Computed values

Q: What does r2SCAN on r2SCAN+rVV10 geometries give for a surface Hf atom (bonded to 5 O, and to P of the adsorbate; 0.9 Å below the adsorbate-free surface's top heavy atom) beside intact adsorbed PH3 on bare monoclinic HfO2(001) (coverage 0.95 per nm²) (remark: the surface is metastable, as it has a lower form)?
A: The net Bader charge of the hafnium atom in the ground state is 2.55 e and the atoms-in-molecules (AIM) charge on Hf with the core vacancy present and its charge counted is 2.65 e.